With PBEsol, we obtain for orthorhombic K2Ag2TiS4 in C222, no. 21 (remark: without LO-TO splitting) a highest zone-center phonon frequency of 408 cm⁻¹.

Calculations on Cd3Y6Al2In in Immm with PBEsol (remark: without LO-TO splitting) yield a highest zone-center phonon frequency of 237 cm⁻¹.